Computed values

compound, space group, functional, electrical resistivity of a square nanowire 8 nm wide at room temperature (r2SCAN) [micro-ohm cm]
cubic MgRh2Ge (magnesium rhodium germanide), Fm-3m, DFT-r2SCAN, 45.0
V2CAs MAX phase, -, DFT-r2SCAN, 32.5
ZrAuGa, P-6m2, DFT-r2SCAN, 101.4
SrMg2Al2, I4/mmm, DFT-r2SCAN, 25.7